DFT results

alpha-alumina in R-3c, No. 167, Os_Al defect, charge +3, spin 1, about C1 symmetry, nucleus: Os with 6 O at 1.83 to 1.96 Å, part of the defect and with the most spin / hybrid DFT (HSE06) (remark: transition-metal guests' couplings missed their lab check; much of the isotropic part may be the PAW potential's error; the PAW potential made test molecules' isotropic parts too large; the orbital term is left out, and may be large; the isotropic part lacks core polarization; in a test radical the isotropic part was over 25% off the all-electron value) / principal ¹⁸⁹Os hyperfine value (smallest in size): -256 MHz / principal ¹⁸⁹Os hyperfine value (middle in size): -350 MHz / principal ¹⁸⁹Os hyperfine value (largest in size): -381 MHz